r2SCAN+rVV10 run on SrSn2Bi2 [R-3m] finished: volumetric mass density = 7.32 g/cm^3, decomposition energy ΔEd (compound minus competing phases) = 56 meV/atom, cohesive energy per atom = 3.17 eV atom⁻¹, Fermi-level density of states = 0.037 per eV per atom
r²SCAN run on calcium pyrovanadate (Ca2V2O7) [Ima2] finished: shear modulus G = 59 GPa, elastic modulus = 154 GPa